DFT results

Ba₀.₆₅Ca₀.₃₅WO₄ (C2/c), substitutionally disordered alloy
functional: r²SCAN
heat of formation: -2.85 eV per atom

layered perovskite La₂Ti₂O₇ (P2₁), Ti_La, 2a (0.35, 0.54, 0.89), allowed μi giving the lowest defect ΔHf
functional: r²SCAN with HSE06 band edges
remark: further charges may be stable
charge-state +1 formation energy (EF at the VB maximum): -2.01 eV
charge-state 0 formation energy (EF at the VB maximum): 1.48 eV
charge-state -1 formation energy (EF at the VB maximum): 6.75 eV

Ca2MgMoO6 (P21/c), (010) surface, ending in O over O, from the bulk band edges
functional: HSE06
CBM depth below vacuum: 4.03 eV

La5Pt2 (C2/c), (100) surface, ending in La over Pt
functional: r²SCAN
change in distance of the outermost La atoms from the slab midplane on relaxation: -0.16 Å

chalcopyrite CuGaS₂, Sᵢ, at the allowed chemical potentials that minimize its formation energy
functional: r²SCAN with HSE06 band edges
defect formation energy E^f for a mid-gap Fermi level: 2.36 eV

NiAl₂O₄ (Imma), vacancy-mediated oxygen self-diffusion, ion charge: -2, path: the easiest
functional: r²SCAN+U on a learned potential's paths
barrier height for migration: 0.73 eV

NaLaGa₄S₈ (Fddd), V_Ga, 32h site at (0.09, 0.3, 0.25)
functional: HSE06
(+1/+3) charge transition level above the VBM: 0.64 eV
(+1/+3) charge transition level below the CBM: 2.59 eV
(−1/+1) charge transition level above the VBM: 1.69 eV
(−1/+1) charge transition level below the CBM: 1.53 eV
(−3/−1) charge transition level above the VBM: 2.14 eV
(−3/−1) charge transition level below the CBM: 1.08 eV

K₂NaMnO₄ (Fddd), (0 0 1)-oriented surface, outermost layer K, subsurface Na, from the bulk band edges
functional: r²SCAN+U
ionization energy: 3.57 eV

Heusler Pd2MnGe (Fm-3m), (100) surface, ending in 2 Pd over MnGe
functional: r²SCAN
workfunction: 4.70 eV

BaAgAsS₃ (C2/m), (1 1 1̄)-oriented surface, outermost layer half a plane of S, subsurface As, from the bulk band edges
functional: HSE06
CBM depth below vacuum: 4.61 eV

HfSiTe₄ (Cmc2₁), (0 1 0)-oriented surface, outermost layer Te, subsurface Te and Te, from the bulk band edges
functional: r²SCAN+rVV10
ionization energy: 4.62 eV

tetragonal garnet CaGeO₃, F_O, 16f site at (0.07, 0.33, 0.03), most favorable growth conditions for the defect
functional: r²SCAN with HSE06 band edges
charge-state +1 formation energy (EF at the VB maximum): -2.31 eV
charge-state -1 formation energy (EF at the VB maximum): 6.08 eV